First-principles data

wurtzite-structure AlN with 16.7% of its cation sites occupied by Dy, zero stress, one Al$_{40}$Dy$_{8}$N$_{48}$ special quasirandom structure (SQS)
functional: HSE06
v$_{L}$ along c at constant D: 8.36 km s⁻¹

wurtzite-structure GaN with 8.33% of its cation sites occupied by Lu, zero stress, one Ga$_{44}$Lu$_{4}$N$_{48}$ special quasirandom structure (SQS)
functional: LDA
remark: not checked against measurements
v$_{L}$ along c at constant D: 7.28 km s⁻¹

wurtzite-structure Zn$_{0.67}$Mg$_{0.33}$O with 8.33% of its cation sites occupied by Ca, zero stress, one Zn$_{28}$Mg$_{16}$Ca$_{4}$O$_{48}$ special quasirandom structure (SQS)
functional: r2SCAN
remark: not checked against measurements
v$_{L}$ along c at constant D: 6.64 km s⁻¹

wurtzite-structure Al$_{0.75}$Sc$_{0.25}$N with 16.7% of its cation sites occupied by La, (0001) layer biaxially strained by 0%, one Al$_{28}$Sc$_{12}$La$_{8}$N$_{48}$ quasirandom cell, no configurational averaging
functional: r2SCAN
remark: not checked against measurements
v$_{L}$ along c at constant D: 7.61 km s⁻¹